When the dissociation of CH2C(CH2)N* into CH2CN* and CH2* on the Ni/Si-terminated NiSi(111) surface precovered with 13.0 Si atoms per nm² (1.16 nm² cell) is calculated with harmonic transition-state theory on r2SCAN+rVV10//rev-vdW-DF2 (remark: the same calculation in rev-vdW-DF2 missed its lab check on clean surfaces' barriers; the surface itself rearranges), the log₁₀ of the forward rate constant k_f (s⁻¹) at 200 °C is -14.8, the log₁₀ of the forward rate constant k_f (s⁻¹) at 300 °C is -9.9, the log₁₀ of the forward rate constant k_f (s⁻¹) at 400 °C is -6.5 and the log10 of the reverse reaction rate per site in s⁻¹ at unit coverages and 300 °C is -9.8. When ring-closed CH2CH2CH2CH2CH2CH2 adsorbed on the silicon-terminated (110) face of Mo5Si3 is calculated with r2SCAN+rVV10//rev-vdW-DF2 (remark: the same calculation in rev-vdW-DF2 missed its lab check), the adsorption energy ΔE_ads (exothermic negative) is -0.52 eV and the formation energy with CH4(g) and H2(g) as reference states is 3.83 eV. When monoclinic HfO2 (P21/c) missing 3.12% of its O atoms, with the resulting vacancies uncompensated (clamped to the polar phase's (111) plane at -2% biaxial strain, in its own lowest orientation, Hf32O62 cell) is calculated with r2SCAN+rVV10 (remark: the monoclinic phase is strongly distorted), the average Bader charge per Hf atom is 2.65 e and the average Bader charge per O atom is -1.37 e. When the gas-phase reaction Al(CH3CH(CH3)O)Cl2 → Al(CH3CHO)Cl2 + CH3 is calculated with optB88-vdW//PBE0-D3(BJ) (remark: not checked against measurements), the ΔH_rxn at 298 K is 343.4 kJ/mol. When an O atom (bonded to 1 In, 1 Ga and 1 Zn; 2.59 Å from the defect) at an O vacancy (charge +2; the missing O was bonded to 1 Ga and 2 Zn; nearest metals Zn at 1.9 Å, Ga at 2.1 Å, Zn at 2.6 Å, Zn at 2.8 Å and Zn at 3.3 Å) in glassy InGaZnO4 is calculated with HSE06 on r2SCAN geometries (remark: such values missed their lab check; a learned potential made the glass), the NQCC C_Q for ¹⁷O is 3.92 MHz. When SiCl2CH3* on the Si-terminated RhSi(011) surface (MnP structure type, axes b < a < c) is calculated with rev-vdW-DF2 (remark: some starts fell apart, so it may be short-lived), the nearest-neighbour Si_ads–Rh_surf distance is 2.29 Å, the nearest-neighbour Cl_ads–Si_surf distance is 2.31 Å, the internal C-H bond length of the adsorbate is 1.10 Å, the internal C-Si bond length of the adsorbate is 1.87 Å and the d_max(Si-Cl) within the adsorbate is 2.40 Å. When a W_{i} center in alpha-Al2O3 (charge +1, spin 1/2, about Ci symmetry, nucleus: O with 4 Al at 1.86 to 2.22 Å and 1 W at 2.13 Å, 2.13 Å from the atom with the most spin, mean of 2 alike) is calculated with hybrid DFT (HSE06), the ¹⁷O A_iso is -1.71 MHz, the ¹⁷O dipolar hyperfine coupling T (A∥ = a_iso + 2T) is -5.97 MHz, the ¹⁷O quadrupole coupling constant is -1.45 MHz, the η_Q is 0.49, the Voronoi spin population of the atom is 0.049 electrons and the p-orbital spin population in the atom's PAW sphere is 0.017 electrons. We ran r2SCAN-D4//ωB97X-D3(BJ) on gaseous OsCl3⁺ (triplet, cation of: osmium trichloride) and found that its E_elec(S = 2) − E_elec(S = 1) is 0.52 eV.